DFT results

formula	system	method	remark	isotropic ¹¹⁵In hyperfine coupling [MHz]	principal ¹¹⁵In hyperfine value (smallest in size) [MHz]	principal ¹¹⁵In hyperfine value (middle in size) [MHz]	principal ¹¹⁵In hyperfine value (largest in size) [MHz]
reduced-density amorphous InGaZnO4 (ρ = 5.24 g cm⁻³)	In atom (neighbours O at 2.09, 2.10, 2.10, 2.14 and 2.23 Å; nearest metal Zn at 2.93 Å; 3.35 Å from the defect) at interstitial H (charge 0; as H on metal; nearest metals Zn at 1.8 Å, Ga at 3.1 Å, Zn at 3.2 Å, In at 3.2 Å and In at 3.3 Å)	r²SCAN	a learned potential made the glass; this method's Ga and In couplings were 30 to 70% too small in two measured radicals; the isotropic part lacks core polarization; this form is never the stable one in HSE06	-16.1	-15.9	-16.0	-16.5
amorphous 2:3:1 indium-gallium-zinc oxide	In atom (neighbours O at 2.11, 2.11, 2.13, 2.21, 2.24 and 2.39 Å; nearest metal Ga at 2.87 Å; 4.83 Å from the defect) at an O vacancy (charge +1; the missing O was bonded to 2 In and 2 Ga; nearest metals In at 2.0 Å, In at 2.4 Å, Ga at 2.4 Å, Ga at 2.7 Å and Zn at 3.1 Å)	r²SCAN	not checked against measurements; a learned potential made the glass; it may ionize in a larger cell; this method's Ga and In couplings were 30 to 70% too small in two measured radicals; the isotropic part lacks core polarization; this form is never the stable one in HSE06	113	112	112	114
indium zinc oxide (amorphous, 1 In per 5 Zn)	In atom (neighbours O at 2.11, 2.16, 2.17, 2.34, 2.35 and 2.43 Å; nearest metal Zn at 2.99 Å; 4.33 Å from the defect) at an O vacancy (charge +1; the missing O was bonded to 3 In; nearest metals In at 1.9 Å, In at 2.2 Å, In at 2.9 Å, Zn at 3.1 Å and Zn at 3.2 Å)	HSE06 on r2SCAN geometries	not checked against measurements; a learned potential made the glass; it may ionize in a larger cell; this method's Ga and In couplings were 30 to 70% too small in two measured radicals; the isotropic part lacks core polarization; this form is never the stable one in HSE06	94.0	92.0	92.0	98.0
amorphous 1:3:6 indium-gallium-zinc oxide	In atom (neighbours O at 2.02, 2.03, 2.08 and 2.12 Å; nearest metal Zn at 3.11 Å; 2.03 Å from the defect) at an O vacancy (charge +1; the missing O was bonded to 1 In, 1 Ga and 2 Zn; nearest metals Ga at 1.8 Å, In at 2.0 Å, Zn at 2.1 Å, Zn at 2.1 Å and Zn at 3.5 Å)	HSE06 on r2SCAN geometries	not checked against measurements; a learned potential made the glass; this method's Ga and In couplings were 30 to 70% too small in two measured radicals; the isotropic part lacks core polarization; this form is never the stable one in HSE06	302	281	282	341
amorphous In-Ga-Zn oxide (In:Ga:Zn = 1:2:1)	In atom (neighbours O at 2.10, 2.12, 2.15, 2.17, 2.20 and 2.37 Å; nearest metal Zn at 2.89 Å; 5.36 Å from the defect) at an O vacancy holding one H (charge 0; as H on metal; the missing O was bonded to 2 In and 1 Ga; nearest metals Zn at 1.7 Å, Ga at 1.9 Å, In at 2.4 Å, In at 2.5 Å and In at 3.8 Å)	HSE06 on r2SCAN geometries	not checked against measurements; a learned potential made the glass; it may ionize in a larger cell; this method's Ga and In couplings were 30 to 70% too small in two measured radicals; the isotropic part lacks core polarization; this form is never the stable one in HSE06	167	163	163	176
indium zinc oxide (amorphous, 2 In per 1 Zn)	In atom (neighbours O at 2.08, 2.10, 2.13, 2.18 and 2.23 Å; nearest metal In at 3.12 Å; 4.67 Å from the defect) at an O vacancy (charge +1; the missing O was bonded to 3 In; nearest metals In at 1.5 Å, In at 1.9 Å, In at 3.4 Å, Zn at 3.5 Å and In at 3.5 Å)	r²SCAN	not checked against measurements; a learned potential made the glass; it may ionize in a larger cell; this method's Ga and In couplings were 30 to 70% too small in two measured radicals; the isotropic part lacks core polarization; this form is never the stable one in HSE06	114	112	112	118
amorphous 2:1:2 indium-gallium-zinc oxide	In atom (neighbours O at 2.08, 2.08, 2.10 and 2.11 Å; nearest metal Zn at 3.23 Å; 4.71 Å from the defect) at an O vacancy (charge +1; the missing O was bonded to 1 In, 1 Ga and 1 Zn; nearest metals Ga at 1.7 Å, Zn at 1.9 Å, In at 2.1 Å, Zn at 3.3 Å and In at 3.4 Å)	r²SCAN	not checked against measurements; a learned potential made the glass; this method's Ga and In couplings were 30 to 70% too small in two measured radicals; the isotropic part lacks core polarization; this form is never the stable one in HSE06	128	125	125	134
amorphous 3:1:1 indium-gallium-zinc oxide	In atom (neighbours O at 2.02, 2.08, 2.08, 2.11 and 2.31 Å; nearest metal Ga at 3.05 Å; 4.03 Å from the defect) at an O vacancy (charge +1; the missing O was bonded to 2 In, 1 Ga and 1 Zn; nearest metals Ga at 1.6 Å, In at 2.2 Å, In at 2.3 Å, Zn at 2.6 Å and Ga at 3.2 Å)	r²SCAN	not checked against measurements; a learned potential made the glass; the structure isn't a minimum in HSE06; it may ionize in a larger cell; this method's Ga and In couplings were 30 to 70% too small in two measured radicals; the isotropic part lacks core polarization; this form is never the stable one in HSE06	79.2	78.1	79.0	80.4
amorphous 2:1:1 indium-gallium-zinc oxide	In atom (neighbours O at 2.02, 2.07, 2.10 and 2.56 Å; nearest metal Zn at 2.97 Å; 1.99 Å from the defect) with the most spin in its sphere at an O vacancy (charge +1; the missing O was bonded to 3 In and 1 Zn; nearest metals Zn at 1.9 Å, In at 2.0 Å, In at 2.4 Å, In at 2.7 Å and Zn at 3.5 Å)	HSE06 on r2SCAN geometries	not checked against measurements; a learned potential made the glass; this method's Ga and In couplings were 30 to 70% too small in two measured radicals; the isotropic part lacks core polarization; this form is never the stable one in HSE06	2265	2178	2179	2438
amorphous 4:1:1 indium-gallium-zinc oxide	In atom (neighbours O at 2.10, 2.12, 2.12, 2.26 and 2.32 Å; nearest metal In at 3.17 Å; 2.23 Å from the defect) with the most spin in its sphere at an O vacancy (charge +1; the missing O was bonded to 4 In; nearest metals In at 2.2 Å, In at 2.2 Å, In at 2.3 Å, In at 2.7 Å and In at 3.8 Å)	LAK on r2SCAN geometries	not checked against measurements; a learned potential made the glass; it may ionize in a larger cell; the isotropic part lacks core polarization; this form is never the stable one in HSE06	1567	1524	1528	1649
indium gallium oxide (amorphous, 2 In per 1 Ga)	In atom (neighbours O at 2.09, 2.10, 2.12, 2.18 and 2.36 Å; nearest metal Ga at 2.89 Å; 5.04 Å from the defect) at an O vacancy (charge +1; the missing O was bonded to 2 In and 1 Ga; nearest metals Ga at 1.9 Å, In at 2.0 Å, In at 2.7 Å, In at 3.3 Å and In at 3.5 Å)	HSE06 on r2SCAN geometries	not checked against measurements; a learned potential made the glass; it may ionize in a larger cell; this method's Ga and In couplings were 30 to 70% too small in two measured radicals; the isotropic part lacks core polarization; this form is never the stable one in HSE06	160	156	156	166
amorphous 3:2:1 indium-gallium-zinc oxide	In atom (neighbours O at 2.05, 2.13, 2.13, 2.19 and 2.22 Å; nearest metal In at 3.06 Å; 4.76 Å from the defect) at an O vacancy (charge +1; the missing O was bonded to 1 In and 2 Ga; nearest metals In at 2.1 Å, Ga at 2.2 Å, Ga at 2.4 Å, Ga at 3.2 Å and In at 3.8 Å)	r²SCAN	not checked against measurements; a learned potential made the glass; this method's Ga and In couplings were 30 to 70% too small in two measured radicals; the isotropic part lacks core polarization; this form is never the stable one in HSE06	50.9	49.5	49.8	53.6